optPBE-vdW predicts that a gold substitutional on platinum (next to 8 Pt and 4 Zn) in Pd₂Pt₅Zn (I4/mmm) (1 in every 25 substituted) has a substitution energy of 0.51 eV.

PBEsol predicts that a neutral W-on-Cr antisite in WCrB (Immm) (30-atom cell) has an electronic DOS in a window of about ±0.4 eV centered on the Fermi energy of 0.500 states/eV per atom.